DFT results

formula & symmetry & system & functional & remark & result \\
\hline
Au9Ti24N16 & Cm & (001) surface & RPBE & on (001), next to Au & activation barrier Ea for dissociating gaseous H₂O on the surface, calculated with the RPBE functional 1.83 eV; RPBE transition-state energy for H₂O dissociation 1.83 eV \\
Co₁₈Ge₁₇B(010) & Cm, no. 8 & - & RPBE & on the Ge11B side of (010), with the saddle 0.30 eV below the gas & activation barrier Ea for dissociating gaseous H₂O on the surface, calculated with the RPBE functional 0.00 eV \\